{"compound": "Y2FeCo3", "space_group": "P6_3/mmc, #194", "method": "PBEsol", "calculated band gap [eV]": 0.0}
{"compound": "MoRu2Co", "space_group": "P-6m2, #187", "system": "(11-20)-oriented surface, 5.4 Å film", "method": "r²SCAN+rVV10", "calculated band gap [eV]": 0.0}
{"compound": "MoPt6Ni5", "space_group": "Cmmm", "system": "Fe substituting for Pt (next to 2 Mo, 6 Ni and 4 Pt), 1 in 18", "method": "BEEF-vdW", "remark": "doubtful: it includes the strain energy of another functional's geometry", "substitution energy [eV]": 0.0}
{"compound": "SrMnCr2O8", "space_group": "P-3, #147", "system": "Cr-site vanadium, 1 in 6", "method": "r²SCAN", "remark": "not the ground state", "net spin moment of the cell [μB]": 14, "largest spin moment on one atom [μB]": 3.753}
{"compound": "BaBF5", "space_group": "Pmn2_1, #31", "system": "(100)-oriented surface, 5.0 Å film", "method": "PBEsol", "surface energy [J/m²]": 0.2}
{"compound": "Fe5B2Si", "space_group": "I4/mcm", "system": "Pt substituting for Si, 1 in 4", "method": "r²SCAN", "lattice constant a [Å]": 5.596, "lattice constant c [Å]": 10.36, "mean distance from the doped site to its 10 nearest neighbours [Å]": 2.496, "change in volume per atom [%]": 2.922}
{"compound": "MnPdAl2", "space_group": "P4/mmm", "system": "neutral Al-on-Mn antisite, 32-atom cell", "method": "r²SCAN", "density of states within about 0.4 eV of the Fermi level [states/eV per atom]": 0.360, "spin polarisation near the Fermi level [%]": -4.86, "net spin moment of the cell [μB]": 20.37, "largest spin moment on one atom [μB]": 3.158}
{"compound": "ZnIn2VO6", "space_group": "P1", "system": "neutral V-on-In antisite (site 1 of 2), 30-atom cell, from the pure elements", "method": "r²SCAN+D3(BJ)-ATM", "formation energy [eV]": -1.9}
{"compound": "YB2C2", "space_group": "I4/mcm, #140", "system": "Sr(Y) center, 1 in 8", "method": "PBEsol", "lattice constant a [Å]": 5.331, "lattice constant c [Å]": 7.151, "mean distance from the doped site to its 16 nearest neighbours [Å]": 2.751, "change in volume per atom [%]": 1.756}
{"compound": "ScPd6Sn2", "space_group": "P-62m, #189", "method": "r²SCAN+SOC", "density of states within about 0.2 eV of the Fermi level [states/eV per atom]": 0.273}
{"compound": "Sc4ZnC2Bi", "space_group": "P-6m2", "method": "r²SCAN+rVV10", "remark": "doubtful: it includes the strain energy of another functional's geometry", "formation energy [eV per atom]": -0.7}
{"compound": "Pb3SSe2", "space_group": "P2_1/m, #11", "method": "HSE06", "calculated band gap [eV]": 0.8}